Crystal  Space group  System  Functional  Remark  Result  measured
Sc2CoCuSn2  P3m1, trigonal  -  DFT-r2SCAN  -  volume 19 Å³ per atom  -
In6WO12  R-3, rhombohedral  temperature: 300  Boltzmann equation in the hybrid HSE06  -  mean lattice thermal conductivity at 300 K by the Boltzmann equation in HSE06 3.05 W/(m K); lattice thermal conductivity in its worst direction at 300 K by the Boltzmann equation in HSE06 2.85 W/(m K); ratio of the best direction's lattice thermal conductivity to the worst's at 300 K by the Boltzmann equation in HSE06 1.21; mean width of the phonons, as a share of their frequency, at 300 K by the Boltzmann equation in HSE06 4.65 %; share of the lattice thermal conductivity that is tunnelling between modes at 300 K by the Boltzmann equation in HSE06 23.69 %  -
cadmium germanium diphosphide chalcopyrite  -  temperature: 300  Boltzmann equation in the hybrid HSE06  -  mean lattice thermal conductivity at 300 K by the Boltzmann equation in HSE06 15.52 W/(m K); lattice thermal conductivity in its worst direction at 300 K by the Boltzmann equation in HSE06 15.50 W/(m K); ratio of the best direction's lattice thermal conductivity to the worst's at 300 K by the Boltzmann equation in HSE06 1.00; mean width of the phonons, as a share of their frequency, at 300 K by the Boltzmann equation in HSE06 0.70 %; share of the lattice thermal conductivity that is tunnelling between modes at 300 K by the Boltzmann equation in HSE06 1.00 %  thermal conductivity 0.11 W/(cm K), or 11 W/(m K) (polycrystal, 298.2 K, n-type, stoichiometric)
Na2Ge(OH)6 (sodium hexahydroxogermanate(IV))  P-3, trigonal  -  r2SCAN+rVV10  -  lowest optical vibration at Γ 122 cm⁻¹; highest vibration at Γ, with the longitudinal shift 3706 cm⁻¹; static permittivity across the layers 7.51  -
CaGa2O4 (monocalcium gallate)  P21/c, monoclinic  -  r2SCANh  -  calculated least direct gap 4.70 eV; density 4.39 g/cm³; energy above competing phases 1 meV/atom  -
Er4Pb2C  I4/mmm, tetragonal  -  r2SCAN, with independent particles  -  film's extinction coefficient k at 193 nm 2.25; film's refractive index n at 193 nm 1.05  -
TlCu4Se3  P4/mmm, tetragonal  -  DFT-r2SCAN  -  plasma energy in r2SCAN 2.38 eV; resistivity at 300 K of a square wire 8 nm wide in r2SCAN 74.2 μΩ cm; phonon-limited resistivity at 77 K by Ziman's formula in r2SCAN 13.86 μΩ cm; Drude lifetime of the electrons at 300 K in r2SCAN 12.9 fs; rise of the phonon-limited resistivity with temperature at 300 K in r2SCAN 0.345 % per K; ratio of the highest to the lowest resistivity by direction in r2SCAN 4.69  -
AuScSe2  R-3m  -  DFT-HSE06  -  calculated least direct gap 2.35 eV; calculated band gap with spin-orbit coupling 1.46 eV  -
GdGaCl  R-3m, rhombohedral  -  r2SCAN+rVV10  -  density 5.98 g/cm³; energy above competing phases -1 meV/atom; cohesive energy 4.49 eV/atom; states at Fermi level 0.08 per eV per atom  -
Li7W5O16  Cm, monoclinic  -  r2SCAN+U+rVV10  the magnetic order is undecided  net moment 0.0 μB per atom  -
TiW8  I4/mmm, tetragonal  -  DFT-r2SCAN  -  density 17.70 g/cm³; energy above competing phases 0 meV/atom; cohesive energy 7.68 eV/atom; states at Fermi level 0.30 per eV per atom  -
Li2Pd3Au7  Fmmm  -  DFT-r2SCAN  -  bulk modulus 133 GPa  -